DFT results

CuNiSbS3 in P212121 | derived from AMSET without the carriers' screening of phonons (r2SCAN's bands fitted to HSE06's, with spin-orbit coupling), and from the phonons' Boltzmann equation (r2SCAN+rVV10) | peak figure of merit with electrons at 600 K for the lattice scaled from 300 K 0.859
orthorhombic CuRbTe3Zr in Cmcm | r2SCAN | shear modulus 17 GPa | Young's modulus 41 GPa
defect chalcopyrite ZnGa2S4 in I-4 | r2SCAN | formation energy -0.89 eV per atom
cubic O7Pr2Zr2 in Fd-3m | r2SCANh | electronic permittivity 4.23 | lowest optical vibration at Γ 48 cm⁻¹ | highest vibration at Γ, with the longitudinal shift 755 cm⁻¹